crystal & space group & theory & DOS-weighted average of E − E$_{F}$ over occupied Sb 5s states [eV] & 5p orbital population per Sb atom (occupied states) & DOS-weighted average of E − E$_{F}$ over occupied Sb 5p states [eV] \\
\hline
Y2ScZrSb4 & P2/m & r2SCAN+rVV10 & -9.75 & 3.9 & -2.95 \\